According to RPBE//rev-vdW-DF2, the reaction BHOH* → BH* + OH* on Ru(0001) (remark: not checked against measurements; a bond is so stretched that an adsorbate may be little more than its pieces) has a reaction energy (each species adsorbed separately) of 1.14 eV.
According to rev-vdW-DF2//r²SCAN+rVV10, the reaction [O]* + Mo(CO)6 → [O]Mo(CO)5* + CO at a full inhibitor layer of butanoic acid (bound by nPrCOOH → C4H7O* + O* + ½ H2; 3.9 per nm²), less one molecule per cell, on bare Mo(110) (1.54 nm² cell) (remark: not checked against measurements; other bonds change too) has a reaction energy (from the separated reactants to the adsorbed products) of -1.10 eV and a reaction energy (from the separated reactants to the separated products) of -0.34 eV.
At the rev-vdW-DF2 level, conversion of the ring species cyclo[CCH(O)CH₂CH₂CCHCH₂CH₂]* to cyclo[CCH(O)CH₂CH₂CCHCH₂CH]* with release of H* onto Rh(111) (remark: not checked against measurements) shows a reaction energy (each species adsorbed separately) of -0.41 eV.
According to ωB97M-V//r²SCAN+rVV10, the reaction O-H* + Ru(EtCp)2 → O-Ru(EtCp)* + EtCpH (Ru(EtCp)2 = bis(ethylcyclopentadienyl)ruthenium) at a full inhibitor layer of CF3COOH (bound by CF3COOH + OH* → C2O2F3* + H2O; 3.4 per nm²), less one molecule per cell, on non-crystalline SiO₂ with 4.1 surface OH groups per square nanometer (A = 1.45 nm² per cell) (remark: not checked against measurements; one patch of a glass that a learned potential made; the slab has a lower form) has a reaction energy (from the separated reactants to the adsorbed products) of 1.20 eV.
At the r²SCAN+rVV10//rev-vdW-DF2 level, the reaction Mo((CH3)3CN)(N(CH3)2)2* → Mo((CH3)3CN)(N(CH3)2)* + N(CH3)2* on Si-terminated hexagonal MoSi2(10-11) (remark: this method puts whole depositions too far uphill) shows a reaction energy (each species adsorbed separately) of -0.79 eV.